Crystal, Case, Theory, Remark, Reaction enthalpy at 298 K [eV]
reaction Ru(CH2CHCHCH2)(PhEt)(g) + 8 H2(g) → Ru(s) + 4 C2H4(g) + 4 CH4(g), PhEt: ethylbenzene, CCSD(T) with measured sublimation enthalpies, -, -3.06
reaction Ir(C2H4)2Cp(g) + 49/2 O3(g) → Ir(s) + 9 CO2(g) + 49/2 O2(g) + 13/2 H2O(g), -, ωB97M(2) with measured sublimation enthalpies, the same calculation in ωB97M-V missed its lab check, -99.08
reaction Rh(acac)3(g) + 57/2 O3(g) → Rh(s) + 9 CO2(g) + 6 CO(g) + 57/2 O2(g) + 21/2 H2O(g), acac: acetylacetonate, ωB97M-V with measured sublimation enthalpies, this method missed its lab check, -111.28
the reaction MoCl4(g) + 4/3 (CH3)3CNH2(g) → Mo(s) + 4/3 CH3C(CH2)CH3(g) + 2/3 N2(g) + 4 HCl(g), -, CCSD(T) with measured sublimation enthalpies, -, 0.85